Calculated properties

We ran r2SCAN+rVV10 on a lead substitutional on bismuth (Pb_Bi) in LaBiO2Te in I4mm (1-in-5 replacement) and found that its substitution energy is 0.2 eV.
We ran PBEsol on a boron substitutional on carbon (B_C) (site 3 of 3) in Hf3Zr2C3N2 in Cm (1-in-9 replacement) and found that its substitution energy is 1.1 eV.
We ran SOGGA on a selenium substitutional on arsenic (Se_As) (next to 4 Ga) in ordered In0.5Ga0.5As0.5Sb0.5 in P-4m2 (1-in-8 replacement) (remark: doubtful: it includes the strain energy of another functional's geometry) and found that its substitution energy is -0.1 eV.
When a tellurium substitutional on bismuth (Te_Bi) in Cs2LiBi in Cmcm (1-in-8 replacement) is calculated with LDA (remark: doubtful: it includes the strain energy of another functional's geometry), the substitution energy is -1.0 eV.